DFT results

B20 CoSi(001) / 4 atomic planes of bcc Ta(110) / B20 CoSi(001) junction, listed from the bottom up, matched at 5:12:5 surface cells, strained by up to 3.2%, each crystal's close-packed rows turned from the last one's by 8° then 8° | RPBE (remark: the same calculation in r2SCAN missed its lab check; an idealized interface) | work of adhesion (between the Ta and the upper CoSi) 3.40 J/m²
the CsCl-type NiAl(110) / CsCl-type RhAl(110) junction, listed from the bottom up, strained by up to 2%, close-packed rows parallel | DFT-PBEsol (remark: the same calculation in r2SCAN missed its lab check; an idealized interface) | work of adhesion (between the lower NiAl and the upper RhAl) 3.82 J/m²
Si-terminated fluorite NiSi2(111) / 4 atomic planes of hcp Ru(0001) / Si-terminated fluorite NiSi2(111) junction, listed from the bottom up, matched at 7:13:7 surface cells, strained by up to 2.2%, each crystal's close-packed rows turned from the last one's by 5° then 5°, the two leads aligned | DFT-r2SCAN (remark: this method missed its lab check; an idealized interface) | work of adhesion (between the Ru and the upper NiSi2) 3.57 J/m²
rock-salt TiN(001) / Al-terminated θ-CuAl2(110) junction, listed from the bottom up, matched at 12:5 surface cells, strained by up to 2.2%, each crystal's close-packed rows turned from the last one's by 16° | DFT-PBEsol (remark: the same calculation in r2SCAN missed its lab check; an idealized interface; a lower structure may exist) | work of adhesion (between the lower TiN and the upper CuAl2) 1.29 J/m²